According to r2SCAN+rVV10 with HSE06 band edges, R-3m CdCl2(0001) on Fm-3m BaSe(100) has a hole barrier from the film into the substrate of -4.02 eV and an electron barrier from the substrate into the film of -1.82 eV.
At the HSE06+SOC level, Ga$_{0.375}$Al$_{0.625}$N/Ga$_{0.4375}$Al$_{0.5625}$N, strained to GaN (0001) (remark: this method failed a lab check: barrier for holes) shows a hole barrier from the first layer into the second layer of 0.00459 eV.
According to r2SCAN+rVV10, C(100) [Fd-3m] with an Al$_{2}$O$_{3}$(100) [C2/m] overlayer has a shortest interatomic distance across the interface of 1.48 Å.
According to r2SCAN+rVV10 with HSE06 band edges, a film of MoTe$_{2}$(0001) [P6$_{3}$/mmc] on V$_{2}$O$_{5}$(001) [P2$_{1}$/m] has a hole barrier from the film into the substrate of 2.15 eV and an electron barrier from the substrate into the film of 0.525 eV.